DFT results

ordered BeAg2Si0.5Ge0.5S4 [Amm2, No. 38] by LAK => theoretical energy band gap 1.67 eV
Sr3HfZrO7 [I4mm, No. 107] by PBEsol => harmonic average of the effective mass of holes over crystal directions 1.358 mₑ